Calculated properties

compound & case & method & remark & result \\
\hline
gas-phase reaction PH2(tBu) → PH3 + Me2C=CH2 & - & ωB97M-V//PBE0-D3(BJ) & not checked against measurements & ΔrH(298 K) 83.7 kJ mol⁻¹; Gibbs free energy of reaction at 298 K and 1 bar 36 kJ mol⁻¹; Gibbs free energy of reaction at 500 K and 1 bar 5 kJ mol⁻¹; Gibbs free energy of reaction at 700 K and 1 bar -26 kJ mol⁻¹ \\
gas-phase reaction CH3CH2OH + SiF(OSiH3)3 → HF + Si(OSiH3)3(OCH2CH3) & second reactant: a molecular model of a fluoride; surface modeled: silica & ωB97M-V//ωB97X-D3(BJ) & not checked against measurements & reaction enthalpy ΔHr (298 K) 31.3 kJ mol⁻¹; Gibbs free energy of reaction at 100 °C and 1 bar 42.1 kJ mol⁻¹; Gibbs free energy of reaction at 200 °C and 1 bar 45.7 kJ mol⁻¹; Gibbs free energy of reaction at 300 °C and 1 bar 49.3 kJ mol⁻¹; Gibbs free energy of reaction at 400 °C and 1 bar 52.8 kJ mol⁻¹ \\
the gas-phase reaction AlH2(MeCp) → AlH3 + cyclo[C(CH2)CHCHCHCH] & - & RPBE//PBE0-D3(BJ) & the same calculation in ωB97M-V missed its lab check & heat of reaction, ΔH, at 298 K 163.2 kJ mol⁻¹ \\
gas-phase reaction SiCl(CH3)3 + cyclo[OSiH2OSiH2OSiH2OSiH2] → Si(CH3)3(OSiH2OSiH2OSiH2OSiH2Cl) & second reactant: a molecular model of a siloxane ring of four Si; surface modeled: silica & PW6B95-D3(BJ)//ωB97X-D3(BJ) & not checked against measurements & reaction enthalpy ΔHr (298 K) -11.9 kJ mol⁻¹ \\